We ran vdW-DF3-opt1 on ZnGeS2 (space group P3m1, No. 156) (using the ZnGeSe2 cell parameters) and found that its theoretical bandgap is 1.24 eV.
When VRhSn (space group F-43m, No. 216) (using the TaRhSn cell parameters) is calculated with HSE06, the theoretical bandgap is 1.33 eV.
When ZrAgPdAu (space group Pmmm) (on the lattice of ZrRhPdAu) is calculated with MGGAC, the theoretical bandgap is 0.00 eV.
When SiF4 (space group I-43m, No. 217) (at p = 6 GPa) is calculated with HSE06+D3, the theoretical bandgap is 10.42 eV.
When Rb3LuCl6 (space group R-3) is calculated with r2SCAN+D3(BJ)-ATM, the theoretical bandgap is 5.84 eV.
When ScGe (space group Cmcm, No. 63) (strained +4.5% in shear between [001] and [100]) is calculated with HSE06, the theoretical bandgap is 0.00 eV.
When KAgSe (space group P4/nmm, No. 129) is calculated with HSE06, the theoretical bandgap is 1.37 eV.
We ran HISS on TiSO (space group P2_12_12, No. 18) and found that its theoretical bandgap is 1.59 eV.
We ran LDA on Ba2CdWO6 (space group I4/m) (at 4 GPa) and found that its theoretical bandgap is 3.05 eV.
We ran HSE06 on KSnS3 (space group P-1, No. 2) (-4.5% (001) biaxial strain, out-of-plane dimension fixed) and found that its theoretical bandgap is 2.39 eV.
When YGaO3 (space group Pcca, No. 54) is calculated with N12-SX, the theoretical bandgap is 5.56 eV.
We ran PBEsol+D3(BJ) on Cd3HgSe2STe (space group Cm, No. 8) and found that its theoretical bandgap is 0.00 eV.
When Tl3VSe3S (space group R3m, No. 160) is calculated with r2SCAN+SOC, the theoretical bandgap is 1.71 eV.
We ran LDA on Y2Tl2Te3S (space group Cm, No. 8) and found that its theoretical bandgap is 0.77 eV.
We ran PBE0 on LaAlSe2 (space group P2_1, No. 4) (using the LaGaSe2 cell parameters) and found that its theoretical bandgap is 1.22 eV.
When ScInAl2N4 (space group P-4m2, No. 115) (biaxially strained by +2.4% in the (100) plane) is calculated with HSE06, the theoretical bandgap is 2.70 eV.